DFT results

crystal	symmetry	system	functional	surface energy [J/m²]
Er6MnBi2	P-62m	(10-10) surface, ending in Er over Bi	r2SCAN+rVV10	1.1
Nb10Si6C	P-31m	(10-10) surface, ending in 2 Si over 2 Nb	r2SCAN	2.3
P1 Se2 Zr2 (0001) surface	R-3m, No. 166	Se-terminated, with Zr beneath	r2SCAN+rVV10	0.2
SnGeTe2	R-3m	(0001) surface, ending in half a plane of Ge over Te	r2SCAN+rVV10	0.4
Al4 Mg1 O7 (100) surface	C2/c, No. 15	O-terminated, with Al beneath	r2SCAN	0.9
C1 Rh3 Y1 (111) surface	Pm-3m, No. 221	terminated by half a layer of C, with YRh$_3$ beneath	r2SCAN	1.9
Co1 In1 Mn2 (010) surface	Imm2, No. 44	Co1 In1 Mn2-terminated, with Co1 In1 Mn2 beneath	r2SCAN	1.4
Cd4 S1 Se1 Te2 (102) surface	I-42m, No. 121	Cd4 S1 Se1 Te2-terminated, with Cd4 S1 Se1 Te2 beneath	r2SCAN+rVV10	0.4
B2 Ge1 Ir5 Mg2 (110) surface	P4/mbm, No. 127	terminated by half a layer of Ge, with MgIr$_2$ beneath	r2SCAN	1.7
Ba5Se4S	Immm	(010) surface, ending in Ba5Se4S over Ba5Se4S	r2SCAN+rVV10	0.4
Sr	Fm-3m	(111) surface, ending in Sr over Sr	r2SCAN	0.3
C2 Co1 Sc1 (111) surface	P4/nmm, No. 129	C-terminated, with ScC beneath	r2SCAN	1.7
Cd4 S1 Se2 Te1 (102) surface	I-42m, No. 121	Cd4 S1 Se2 Te1-terminated, with Cd4 S1 Se2 Te1 beneath	r2SCAN+rVV10	0.5
zirconium nitride fluoride (100) surface	P2$_1$/c, No. 14	F-terminated, with Zr beneath	r2SCAN	0.8
F7 Sb2 (011) surface	P2$_1$/m, No. 11	terminated by half a layer of F, with half a layer of F and F beneath	r2SCAN+rVV10	0.3
Zr2SnC MAX phase	P63/mmc	(10-10) surface, ending in Sn (out of Zr2Sn) over 2 Zr (out of Zr2Sn) and 2 C	r2SCAN	1.6
La4Mg7Ge6	C2/m	(010) surface, ending in La4Mg7Ge6 over La4Mg7Ge6	r2SCAN	1.1
Se4 Sn5 Te1 (31-2) surface	C2/m, No. 12	Se4 Sn5 Te1-terminated, with Se4 Sn5 Te1 beneath	r2SCAN+rVV10	0.3
YAG (yttrium aluminum garnet)	-	(110) surface plane, terminated by half a layer of Al, with O beneath	r2SCAN	2.2
Cu1 S1 Sc3 (100) surface	Cmcm, No. 63	Cu1 S1 Sc3-terminated, with Cu1 S1 Sc3 beneath	r2SCAN	1.4
Mg1 O6 Pt1 Sr3 (01-12) surface	R-3c, No. 167	terminated by half a layer of SrMg, with O beneath	r2SCAN	1.6
Y3In5	Cmcm	(111) surface, ending in In over In and Y	r2SCAN	0.9
Mg2GaSbN4	Pmn21	(010) surface, ending in Mg2N2 over GaSbN2	r2SCAN	1.3
Cu2HgSiSe4	Pmn21	(110) surface, ending in HgSe over CuSe	r2SCAN	0.2